DFT results

DFT-PBEsol gives an isolated Mg adatom at the A-type step (square microfacet) of Pt(111) (remark: the same calculation in r2SCAN+rVV10 missed its lab check on barriers) a terrace migration energy for hopping, upper terrace of 0.125 eV, a hopping activation energy along the base of the step of 0.439 eV, an E_hop for descent over the step (from the upper edge) of 0.364 eV, a saddle-point energy for hopping down the step relative to the terrace-diffusion saddle point of 0.286 eV, an Eex for descent of the step (from the upper edge) of 0.707 eV and an ESB for descent by exchange (descent transition state relative to terrace transition state) of 0.630 eV.

RPBE predicts that a single Zn adatom at a close-packed step of Ir(100) (remark: the same calculation in r2SCAN+rVV10 missed its lab check on barriers) has a terrace migration energy for hopping, upper terrace of 0.582 eV, a hopping activation energy along the base of the step of 0.474 eV, an E_hop for descent over the step (from the upper edge) of 0.736 eV and a saddle-point energy for hopping down the step relative to the terrace-diffusion saddle point of 0.175 eV.

DFT-PBEsol gives an isolated In adatom at the B-type step (triangular microfacet) on Hf(0001) (remark: the same calculation in r2SCAN+rVV10 missed its lab check on barriers) a terrace migration energy for hopping, upper terrace of 0.202 eV, a hopping activation energy along the base of the step of 0.291 eV, an E_hop for descent over the step (from the upper edge) of 0.808 eV, a saddle-point energy for hopping down the step relative to the terrace-diffusion saddle point of 0.662 eV, an Eex for descent of the step (from the upper edge) of 0.318 eV and an ESB for descent by exchange (descent transition state relative to terrace transition state) of 0.172 eV.

r2SCAN+rVV10 gives an isolated Au adatom at the B-type step (triangular microfacet) on Zr(0001) (remark: this method missed its lab check on barriers; the slab's magnetism may be an artefact) a terrace migration energy for hopping, upper terrace of 0.146 eV, a hopping activation energy along the base of the step of 0.343 eV, an E_hop for descent over the step (from the upper edge) of 0.695 eV, a saddle-point energy for hopping down the step relative to the terrace-diffusion saddle point of 0.547 eV, an Eex for descent of the step (from the upper edge) of 0.436 eV and an ESB for descent by exchange (descent transition state relative to terrace transition state) of 0.288 eV.